First-principles data

| formula | space group | case | theory | remark | volume per atom [Å^3/atom] |
|---|---|---|---|---|---|
| monoclinic Zn4TeSSe2 | Cm | - | Stillinger-Weber (force field) | - | 23.6 |
| Sc6LuGaO | F-43m | - | SevenNet-0 (machine-learned potential) | - | 19.7 |
| orthorhombic PbTi5 | Cmmm | - | MACE-MPA-0 (machine-learned potential) | doubtful: it relaxed to a cell whose proportions differ from the given one's by over 8% | 18.3 |
| trigonal Ga2Mn2Si | P-3m1 | -3% biaxial strain in the (0001) plane | DFT-LDA | - | 12.7 |